First-principles data

r2SCAN run on Ta5W3 (Im-3m) finished: enthalpy of formation = -0.06 eV per atom
vdW-DF-cx run on Zn4HgSeTe4 (P1) (remark: doubtful: it includes the strain energy of another functional's geometry) finished: enthalpy of formation = -0.30 eV per atom
HSE06 run on IrMn2N (P-6m2) (remark: doubtful: it includes the strain energy of another functional's geometry) finished: enthalpy of formation = 0.76 eV per atom
rev-vdW-DF2 run on GaInS3 (Cmc21) finished: enthalpy of formation = -0.73 eV per atom
r2SCAN+D3(BJ) run on O2STeZr2 (Cm) finished: enthalpy of formation = -2.44 eV per atom
MS0 run on Ag7AuCu (Cm) (remark: doubtful: it includes the strain energy of another functional's geometry) finished: enthalpy of formation = 0.01 eV per atom
HSE06 run on As2Ga3In2Sb3 (Imm2) (remark: doubtful: it includes the strain energy of another functional's geometry) finished: enthalpy of formation = -0.28 eV per atom
SCAN run on Hf3Li2N6Zr (Cm) (remark: doubtful: it includes the strain energy of another functional's geometry) finished: enthalpy of formation = -1.79 eV per atom
r2SCAN run on AuIrSn4 (P4/mmm) finished: enthalpy of formation = -0.17 eV per atom
PBEsol run on layered perovskite Sr2RuO4 (I4/mmm) finished: enthalpy of formation = -2.20 eV per atom
HSE06 run on Mg8Ta3NbO18 (P3) finished: enthalpy of formation = -2.95 eV per atom
PBEsol run on As2GaIn (Pmc21) finished: enthalpy of formation = -0.24 eV per atom
r2SCAN+rVV10+SOC run on AlPt5 (P4/mmm) (remark: doubtful: it includes the strain energy of another functional's geometry) finished: enthalpy of formation = -0.39 eV per atom
HSE06 run on Cu2CdSiSSe3 (Cm) finished: enthalpy of formation = -0.56 eV per atom
PET-OMat-S (machine-learned potential) run on BaGaSb3Sn (P21/m) finished: enthalpy of formation = -0.33 eV per atom
r2SCAN run on SrAu2Zn2 (I4/mmm) finished: enthalpy of formation = -0.56 eV per atom
r2SCAN run on Au6GeBi2 (P-3m1) (remark: doubtful: it includes the strain energy of another functional's geometry) finished: enthalpy of formation = 0.10 eV per atom
BEEF-vdW run on Au2BaGaMg (I-4m2) (remark: doubtful: it includes the strain energy of another functional's geometry) finished: enthalpy of formation = -0.59 eV per atom
GAM run on ScZrNi2 (Fm-3m) finished: enthalpy of formation = -0.31 eV per atom
SOGGA run on Au4CoCuSn8 (P-1) (remark: doubtful: it includes the strain energy of another functional's geometry) finished: enthalpy of formation = -0.18 eV per atom
LDA run on Ti4C3Ge (P63/mmc) (remark: doubtful: it includes the strain energy of another functional's geometry) finished: enthalpy of formation = -0.93 eV per atom
PBEsol run on InLa2ScSe6 (Pm) finished: enthalpy of formation = -1.47 eV per atom
PET-OMat-S (machine-learned potential) run on C2V3 (R-3c) finished: enthalpy of formation = -0.53 eV per atom
PET-MAD-S 1.6 (machine-learned potential) run on Al2Ca2ScSe6 (C2) finished: enthalpy of formation = -1.57 eV per atom